Simulation summary

adlayer of TiCp on N/Ti-terminated TiN(100), 1.07 nm² of surface per periodic cell / r2SCAN+rVV10//rev-vdW-DF2 (remark: not checked against measurements; lies above a mixture of thinner and denser layers in rev-vdW-DF2; may be too high, as it was run without spin) / E$_f$ per adsorbate at 1.9 nm⁻² (average, referenced to Ti(s), CH$_4$(g) and H$_2$(g)) 5.14 eV